Computed values

formula, symmetry, functional, atomic volume [A^3/atom]
HfMg2B6, R-3m, PET-OMAD-S (machine-learned potential), 10